Crystal  Symmetry  Method  Result
Cu<sub>2</sub>ZnSbSe<sub>4</sub>  I-42m, #121  r²SCAN  atomic volume 23.7 Å^3/atom
orthorhombic Li<sub>3</sub>AlF<sub>6</sub>  -  r²SCAN+rVV10  density 2.91 g/cm3; signed distance to the hull of all other phases (positive above) -21 meV/atom; cohesive energy E<sub>c</sub> 4.90 eV per atom
Tb<sub>2</sub>CdTl<sub>3</sub>  Cmmm, #65  r²SCAN  formation energy from the elements -0.38 eV per atom
NaLi2Br3  Cmc21  PBEsol, harmonic  lowest non-acoustic phonon frequency at Γ using the PBEsol functional (negative values denote imaginary modes) 38 cm⁻¹; GGA-PBEsol frequency of the top Gamma-point phonon excluding the LO shift 335 cm⁻¹; PBEsol frequency of the softest cell-doubling mode (negative values denote imaginary modes) 13 cm⁻¹; largest imaginary phonon frequency from PBEsol (shown as negative, 0 if none) 0 cm⁻¹; upper edge of the PBEsol phonon spectrum 366 cm⁻¹; average phonon frequency (PBEsol) 161 cm⁻¹
K<sub>3</sub>Ta(O<sub>2</sub>)<sub>4</sub>  I-42m, #121  r²SCAN, of the electrons alone, at long wavelengths  refr. index 1.613; linear birefringence 0.019
TmRuGe  Pnma, #62  PBEsol, harmonic  upper edge of the PBEsol phonon spectrum 241 cm⁻¹; largest imaginary phonon frequency from PBEsol (shown as negative, 0 if none) 0 cm⁻¹; lowest non-acoustic phonon frequency at Γ using the PBEsol functional (negative values denote imaginary modes) 85 cm⁻¹; average Ge vibrational frequency (PBEsol) 186 cm⁻¹; PBEsol rms displacement of Ge along one axis at 298 K 0.074 Å; PBEsol rms displacement of Ge along one axis at 0 K 0.0384 Å
ordered Ta<sub>0.5</sub>Nb<sub>0.5</sub>O<sub>2</sub>Br  Cm, #8  HSE06+D3  magnetic moment 0.00 Bohr magnetons per atom
Li<sub>2</sub>TiGeO<sub>5</sub>  P1, #1  r²SCAN+rVV10  magnetic moment 0.00 Bohr magnetons per atom